First-principles data

DFT (r2SCAN) gives Zr5Al4 (space group P6_3/mcm) an interband ε_2 at 3 eV of 14 and an interband ε_2 at 5 eV of 8.7.

r2SCAN+U shifted to the HSE06 gap gives K3Co2PaO6 (space group C2/m) a long-wavelength limit of the optical refractive index n_∞ of 1.90, an ε_∞ of 3.61, a n(589 nm) of 1.94, a birefringence Δn at long wavelengths of 0.085, a birefringence at a wavelength of 589 nm of 0.096 and an Abbe number (ν_d) of 35.

r2SCAN+U predicts that Ca3Ni2V3O12 (space group I-42d) has a Ni 3d orbital occupancy per atom of 8.2, a normalized first moment of the occupied Ni 3d projected density of states about the VBM of -4.41 eV, a V 3d orbital occupancy per atom of 3.0, a normalized first moment of the occupied V 3d projected density of states about the VBM of -5.47 eV, an O 2p orbital occupancy per atom of 5.0 and a normalized first moment of the occupied O 2p projected density of states about the VBM of -4.80 eV.

DFT (r2SCAN) gives Zr3Fe2Co (space group P4/mmm) a volume-normalised absorption cross-section of a small spherical particle in water over 400–700 nm of 12 μm²/μm³ and a volume-normalised absorption cross-section of a small spherical particle in water over 700–1350 nm of 6.1 μm²/μm³.

r2SCAN+rVV10 gives TlInSnCl6 (space group P312) an atomic volume of 31 Å3/atom.

DFT (r2SCAN) gives CdZnS2 (space group Pmn2_1) a Bader volume averaged over Cd sites of 19.8 Å3, a Bader volume averaged over Zn sites of 13.6 Å3 and a Bader volume averaged over S sites of 27.9 Å3.

DFT (r2SCAN) predicts that Ca3Ni4Ge4 (space group Immm) has an unscreened Drude plasma frequency ħω_p of 3.93 eV, a smallest principal Drude plasma energy ħω_p of 2.57 eV, a lowest plasmon excitation energy of 14.73 eV, a localized surface plasmon resonance quality factor −ε_1/ε_2 at 633 nm of 0.49, a solar absorptance α_s (opaque) of 41 % and a daylight transmission at 10 nm thickness of 41 %.

hybrid DFT (HSE06) gives CaTiTeO6 (space group P312) a computed band-gap energy of 4.3 eV.

DFT (r2SCAN) predicts that Ni5Si (space group Cm) has an electronic DOS at the Fermi energy of 1.10 per eV per atom.

hybrid DFT (HSE06) gives K2NaTiF6 (space group Immm) a computed direct band gap of 3.26 eV.

DFT (r2SCAN) gives Ba2RuN3 (space group Cmce) a Ba 5d contribution to N(E_F) in states per eV per Ba atom of 0.24, a Ru 4d contribution to N(E_F) in states per eV per Ru atom of 0.99 and a N 2p contribution to N(E_F) in states per eV per N atom of 0.34.

r2SCAN+U predicts that CsNiAsO4 (space group R-3) has an energy above hull (E_hull) of 0.0 meV per atom and a crystal density of 4.75 g/cc.

r2SCAN+rVV10 shifted to the HSE06 gap gives KNa2GaI4 (space group P2/m) a lowest photon energy with direct absorption coefficient α_dir ≥ 1 μm⁻¹ of 3.76 eV, a computed optical absorption onset relative to E_g of 0.12 eV, a lowest photon energy with direct absorption coefficient α_dir ≥ 10 μm⁻¹ of 4.11 eV, a direct-transition absorption coefficient α(589 nm) of 0.00 per μm and a η_max of an ideal 0.5 μm thick solar cell (direct transitions only) of 0.4 %.

r2SCAN+rVV10 gives Au2SiTe3 (space group Imm2) a mean atoms-in-molecules (AIM) charge on Au of -0.26 e, a mean atoms-in-molecules (AIM) charge on Si of 0.66 e and a mean atoms-in-molecules (AIM) charge on Te of -0.05 e.

r2SCAN+rVV10 predicts that K3Tl3CaI8 (space group R-3m) has a calcium electric field gradient (V_zz) of -0.036 ×10²¹ V/m², an EFG asymmetry parameter η at the Ca site of 0.00, a magnitude of C_Q(Ca) of 0.036 MHz and a highest zero-field quadrupole resonance frequency of the Ca nuclei of 0.008 MHz.

r2SCAN+U predicts that CrPaZrO6 (space group P-31c) has a formation enthalpy of -3.2 eV per atom.

hybrid DFT (HSE06) predicts that Rb4OsO4 (space group C2/m) has a largest absolute integrated magnetization in any Os atomic sphere of 0.85 μB and a largest absolute integrated magnetization in any O atomic sphere of 0.14 μB.

DFT (r2SCAN) predicts that Mg2ZnGa8 (space group P4/mmm) has an unscreened Drude plasma frequency ħω_p of 8.33 eV, a smallest principal Drude plasma energy ħω_p of 7.91 eV, a lowest plasmon excitation energy of 13.59 eV, a localized surface plasmon resonance quality factor −ε_1/ε_2 at 633 nm of 1.5, a solar absorptance α_s (opaque) of 14 % and a daylight transmission at 10 nm thickness of 10 %.

DFT (r2SCAN) predicts that Zr4N3 (space group C2/m) has a first-neighbor distance r(Zr–N) of 2.25 Å.

DFT (r2SCAN) predicts that NpFe4Al8 (space group I4/mmm) has an electronic DOS at the Fermi energy of 0.45 per eV per atom.

DFT (r2SCAN) gives Ca4CuAuN2 (space group Amm2) a Re ε_r at 633 nm wavelength of 0.67 and an optical dielectric constant (imaginary part, 633 nm) of 13.

DFT (r2SCAN) predicts that GdNiAl (space group P-62m) has a mean atoms-in-molecules (AIM) charge on Gd of 1.34 e, a mean atoms-in-molecules (AIM) charge on Ni of -1.90 e and a mean atoms-in-molecules (AIM) charge on Al of 0.55 e.

DFT (r2SCAN) predicts that MnNiCu14 (space group Amm2) has a mean atoms-in-molecules (AIM) charge on Mn of 0.68 e, a mean atoms-in-molecules (AIM) charge on Ni of -0.21 e and a mean atoms-in-molecules (AIM) charge on Cu of -0.03 e.

DFT (r2SCAN) predicts that MgCrNi6 (space group P4/mmm) has a magnetic moment at the Cr site of 2.31 μB.